Computed values

- C8H16Ag2N8Pt (space group P-1): r2SCAN+rVV10 mean Bader charge (Ag) 0.48 e, mean Bader charge (Pt) 0.67 e, mean Bader charge (C) 0.55 e, mean Bader charge (N) -1.27 e, mean Bader charge (H) 0.26 e
- Li2SrCdCl6 (space group C2/c): r2SCAN+rVV10 mean Bader charge (Li) 0.90 e, mean Bader charge (Sr) 1.63 e, mean Bader charge (Cd) 1.24 e, mean Bader charge (Cl) -0.78 e
- Ca3Rh4P4 (space group Immm): r²SCAN mean Bader charge (Ca) 1.41 e, mean Bader charge (Rh) -0.50 e, mean Bader charge (P) -0.56 e
- Fr2CoSe2 (space group Ibam): r2SCAN+rVV10 mean Bader charge (Fr) 0.77 e, mean Bader charge (Co) 0.73 e, mean Bader charge (Se) -1.13 e
- Sr2Cu2Zn3 (space group C2/m): r²SCAN mean Bader charge (Sr) 1.26 e, mean Bader charge (Cu) -0.65 e, mean Bader charge (Zn) -0.40 e
- MgV4O8 (space group Pm): r2SCAN+U mean Bader charge (Mg) 1.75 e, mean Bader charge (V) 2.07 e, mean Bader charge (O) -1.26 e
- C24H12I4N2 (space group P-1): r2SCAN+rVV10 mean Bader charge (C) 0.04 e, mean Bader charge (H) 0.07 e, mean Bader charge (N) -1.30 e, mean Bader charge (I) 0.20 e
- Fr3TiTe3 (space group C2/m): r2SCAN+rVV10 mean Bader charge (Fr) 0.76 e, mean Bader charge (Ti) 1.36 e, mean Bader charge (Te) -1.21 e
- TlZnInSe3 (space group P21/m): r2SCAN+rVV10 mean Bader charge (Tl) 0.61 e, mean Bader charge (Zn) 0.77 e, mean Bader charge (In) 1.22 e, mean Bader charge (Se) -0.87 e
- Li2TaNbIr2Al2 (space group P-4m2): r²SCAN mean Bader charge (Li) 0.83 e, mean Bader charge (Ta) 1.21 e, mean Bader charge (Nb) 1.14 e, mean Bader charge (Ir) -3.67 e, mean Bader charge (Al) 1.67 e
- Ca3BN3 (space group P4/mmm): r²SCAN mean Bader charge (Ca) 1.45 e, mean Bader charge (B) 2.08 e, mean Bader charge (N) -2.14 e
- CsTl2CeBr6 (space group P21/c): r2SCAN+U mean Bader charge (Cs) 0.87 e, mean Bader charge (Tl) 0.71 e, mean Bader charge (Ce) 2.00 e, mean Bader charge (Br) -0.71 e
- Y3Au (space group Cmcm): r²SCAN mean Bader charge (Y) 0.91 e, mean Bader charge (Au) -2.73 e
- Sn3Te3Se (space group P21/m): r2SCAN+rVV10 mean Bader charge (Sn) 0.80 e, mean Bader charge (Te) -0.52 e, mean Bader charge (Se) -0.85 e
- samarium fluoride (space group Pnma): r²SCAN mean Bader charge (Sm) 2.42 e, mean Bader charge (F) -0.81 e
- LaO(NO3) (space group Pcca): r2SCAN+rVV10 mean Bader charge (La) 2.19 e, mean Bader charge (N) 0.92 e, mean Bader charge (O) -0.78 e
- Sr2Mg12Sn7 (space group P-3): r²SCAN mean Bader charge (Sr) 1.41 e, mean Bader charge (Mg) 1.48 e, mean Bader charge (Sn) -2.93 e
- Y8CO4N3 (space group R-3m): r²SCAN mean Bader charge (Y) 1.84 e, mean Bader charge (C) -2.35 e, mean Bader charge (O) -1.56 e, mean Bader charge (N) -2.04 e
- CeScO2Se (space group P4mm): r²SCAN mean Bader charge (Ce) 2.01 e, mean Bader charge (Sc) 2.03 e, mean Bader charge (O) -1.36 e, mean Bader charge (Se) -1.31 e
- In(SO4)(OH) (space group C2/c): r²SCAN mean Bader charge (In) 2.15 e, mean Bader charge (H) 0.63 e, mean Bader charge (S) 4.13 e, mean Bader charge (O) -1.38 e
- K4CdPd3O8 (space group C2/m): r²SCAN mean Bader charge (K) 0.82 e, mean Bader charge (Cd) 1.21 e, mean Bader charge (Pd) 1.23 e, mean Bader charge (O) -1.02 e
- YbMnSi2O7 (space group C2): r2SCAN+U mean Bader charge (Yb) 2.24 e, mean Bader charge (Mn) 1.93 e, mean Bader charge (Si) 3.32 e, mean Bader charge (O) -1.54 e
- BaSrSiO4 (space group P212121): r²SCAN mean Bader charge (Ba) 1.59 e, mean Bader charge (Sr) 1.65 e, mean Bader charge (Si) 3.28 e, mean Bader charge (O) -1.63 e
- KAmS2 (space group R-3m): r2SCAN+rVV10 mean Bader charge (K) 0.80 e, mean Bader charge (Am) 1.75 e, mean Bader charge (S) -1.27 e